Simulation summary

Compound & Space group & Theory & Result \\
\hline
iron(III) selenate (Fe$_2$(SeO$_4$)$_3$) & P2$_1$/c & r2SCAN+U and HSE06 & static relative permittivity 10.3 \\
Ag-Au compound Ag$_2$Au$_3$ & I4/mmm & PBEsol+SOC & TCR at 300 K 0.34 % per K; electrical resistivity at 77 K 0.63 micro-ohm cm; ρ$_{wire}$ (8 nm, 300 K, best of three axes) 14 micro-ohm cm; current-weighted carrier mean free path ℓ (300 K) 35 nm; Drude lifetime τ$_D$ at T = 300 K 27 fs; κ$_e$ (Wiedemann–Franz, 300 K) 240 W m⁻¹ K⁻¹ \\